First-principles data

magnesium monoxide (MgO) in P42/mnm, #136, -1.5% uniaxial strain along [110] | SCAN+rVV10 | energy relative to the unstrained cell 1.529 meV/atom | uniaxial stress, positive in tension -2.053 GPa
ZnTe in F-43m, +3% shear strain between [110] and [001] | vdW-DF3-opt2 | energy relative to the unstrained cell 2.499 meV/atom | shear stress 0.924 GPa
monoclinic hafnium molybdate in C2/c, #15, +2% biaxial strain in the (001) plane | r2SCAN+rVV10 | energy relative to the unstrained cell 6.476 meV/atom | mean in-plane stress, positive in tension 3.913 GPa
Cd2MnS3 in P63mc, #186, +2% biaxial strain in the (11-20) plane | PET-OMat-S (machine-learned potential) (remark: not the ground state) | energy relative to the unstrained cell 4.825 meV/atom | mean in-plane stress, positive in tension 1.589 GPa
BaZnBO3F in P-6, #174, +3% biaxial strain in the (11-20) plane | PBEsol | energy relative to the unstrained cell 9.550 meV/atom | mean in-plane stress, positive in tension 3.617 GPa
elemental silicon (Si) in C2/m, #12, -1% uniaxial strain along [100] | spline MEAM (force field) | energy relative to the unstrained cell 0.595 meV/atom | uniaxial stress, positive in tension -0.863 GPa
GaAlSb2 in R3m, #160, +2.4% biaxial strain in the (0001) plane, other dimensions held | PBEsol | energy relative to the unstrained cell 11.60 meV/atom | mean in-plane stress, positive in tension 2.761 GPa
BaSrCdAs2 in Cmc21, #36, -2% biaxial strain in the (001) plane | PBEsol | energy relative to the unstrained cell 6.736 meV/atom | mean in-plane stress, positive in tension -1.866 GPa
B2AsSb in P-4m2, +4.5% shear strain between [100] and [001] | r2SCAN | energy relative to the unstrained cell 12.61 meV/atom | shear stress 5.650 GPa
ZnHgSeTe in P3m1, #156, -1.5% biaxial strain in the (001) plane | r2SCAN | energy relative to the unstrained cell 3.642 meV/atom | mean in-plane stress, positive in tension -1.354 GPa
Sr6ZrO8 in Fm-3m, #225, +4.5% uniaxial strain along [111] | rigid-ion Morse (force field) | energy relative to the unstrained cell 9.974 meV/atom | uniaxial stress, positive in tension 4.111 GPa
NbS in P-6m2, +2% biaxial strain in the (10-10) plane | SevenNet-0 (machine-learned potential) | energy relative to the unstrained cell 12.98 meV/atom | mean in-plane stress, positive in tension 6.406 GPa
NbAu4 in I4/m, #87, -0.8% uniaxial strain along [001] | PET-OMat-S (machine-learned potential) | energy relative to the unstrained cell 0.197 meV/atom | uniaxial stress, positive in tension -0.422 GPa
ScSnSbTe4 in R3m, +2% uniaxial strain along [0001], other dimensions held | SCAN+rVV10 | energy relative to the unstrained cell 1.852 meV/atom | uniaxial stress, positive in tension 0.793 GPa
AcLaTl2Se2S2 in P2/m, #10, +2.25% shear strain between [010] and [100] | r2SCAN+SOC | energy relative to the unstrained cell 1.227 meV/atom | shear stress 0.547 GPa
RbO2Cl in Cmcm, +3.6% shear strain between [001] and [100] | r2SCAN+D4 | energy relative to the unstrained cell 0.500 meV/atom | shear stress 0.227 GPa
WPtCu in P4/nmm, #129, +2% biaxial strain in the (110) plane | MACE-MPA-0 (machine-learned potential) | energy relative to the unstrained cell 7.874 meV/atom | mean in-plane stress, positive in tension 4.051 GPa
CuPt-ordered Ga2PAs, +1% biaxial strain in the (0001) plane, other dimensions held | PBEsol | energy relative to the unstrained cell 2.060 meV/atom | mean in-plane stress, positive in tension 1.844 GPa
chalcopyrite silver gallium disulfide, -3% biaxial strain in the (001) plane | MACE-MPA-0 (machine-learned potential) | energy relative to the unstrained cell 7.337 meV/atom | mean in-plane stress, positive in tension -1.816 GPa
10H-carborundum in P3m1, #156, +1% uniaxial strain along [0001], other dimensions held | r2SCAN | energy relative to the unstrained cell 1.827 meV/atom | uniaxial stress, positive in tension 5.620 GPa
sanmartinite (zinc tungsten oxide), +1% uniaxial strain along [010] | MACE-MPA-0+D3(BJ) (machine-learned potential) | energy relative to the unstrained cell 0.474 meV/atom | uniaxial stress, positive in tension 1.315 GPa
K2NiF4-type Ca2SiO4 in I4/mmm, +1% biaxial strain in the (100) plane | PBEsol | energy relative to the unstrained cell 2.136 meV/atom | mean in-plane stress, positive in tension 3.197 GPa
Cs2SrMg2S4 in C2/m, #12, +1.6% biaxial strain in the (001) plane | MACE-MPA-0+D3(BJ) (machine-learned potential) | energy relative to the unstrained cell 2.758 meV/atom | mean in-plane stress, positive in tension 0.925 GPa
copper zinc tin selenide (Cu2ZnSnSe4) in I-42m, #121, -2.4% uniaxial strain along [110], other dimensions held | PET-OMAD-S (machine-learned potential) | energy relative to the unstrained cell 4.231 meV/atom | uniaxial stress, positive in tension -2.548 GPa
LiIrTe2 in P-3m1, +4.5% shear strain between [11-20] and [1-100] | PBEsol | energy relative to the unstrained cell 7.102 meV/atom | shear stress 2.351 GPa
Ga5Al3Sb4As4 in Amm2, +3% uniaxial strain along [100], other dimensions held | PBEsol | energy relative to the unstrained cell 7.747 meV/atom | uniaxial stress, positive in tension 3.104 GPa
CsKBrI in R3m, #160, +1% uniaxial strain along [0001] | SCAN+rVV10 | energy relative to the unstrained cell 0.137 meV/atom | uniaxial stress, positive in tension 0.106 GPa
L12 CrPt3 in Pm-3m, #221, +2.25% biaxial strain in the (110) plane, other dimensions held | r2SCAN (remark: doubtful) | energy relative to the unstrained cell 23.36 meV/atom
potassium sulfhydrate (KHS) in P21/m, #11, +2.4% biaxial strain in the (001) plane, other dimensions held | PBEsol+D3 | energy relative to the unstrained cell 2.685 meV/atom | mean in-plane stress, positive in tension 0.872 GPa
Bi2O2Se in I4/mmm, -1.5% biaxial strain in the (110) plane | PET-MAD-S 1.6 (machine-learned potential) | energy relative to the unstrained cell 4.224 meV/atom | mean in-plane stress, positive in tension -2.530 GPa
HfSeH2 in R3m, -0.75% biaxial strain in the (0001) plane | PBEsol | energy relative to the unstrained cell 1.247 meV/atom | mean in-plane stress, positive in tension -2.319 GPa
CaIn2SnO6 in R3, -0.75% biaxial strain in the (10-10) plane | r2SCAN | energy relative to the unstrained cell 1.079 meV/atom | mean in-plane stress, positive in tension -1.778 GPa